DFT results

Q: What does DFT (PBEsol) give for tetragonal PuGa [No. 139] (+0.75% uniaxial strain along [110])?
A: The electronic density of states near the Fermi level (within about 0.2 eV) is 2.275 states/eV per atom, the near-E_F spin polarization is 81.69 %, the maximum local spin moment is 5.253 μ_B, the E_strain is 0.257 meV atom⁻¹ and the applied uniaxial stress (σ > 0 for tension) is 0.548 GPa.

Q: What does r2SCAN meta-GGA give for Mo4Rh8Co3Ru [Cm]?
A: The average Ru-site bond length (12 nearest neighbors) is 2.682 Å.